Calculated properties

We ran DFT-PBEsol on the band of the skeletal bend at CH bonded to two C and Hf (the lower in wavenumber of 2 such; 2 modes per cell) at the reacting site before the step O-Hf(C5H5)(NMe2)(OH)* + H2O → O-Hf(C5H5)(OH)2* + HNMe2 (earlier: HfCp(NMe2)3 binds at O-H and loses NMe2 as HNMe2, then H2O replaces the grafted group's NMe2 with OH, releasing HNMe2) on hydroxylated (101) face of α-cristobalite SiO2 with 4.9 OH nm⁻² present as single silanols (simulation cell of 1.6 nm²) (remark: such values missed their lab check in r2SCAN+rVV10) and found that its harmonic vibrational frequency (intensity-weighted average) is 612 1/cm.